[r²SCANh] Hg2Te2O7 (Imm2): E_f = -0.72 eV atom⁻¹
[r2SCAN] hexagonal GaRhZr (P6̄2m, No. 189): E_f = -0.90 eV atom⁻¹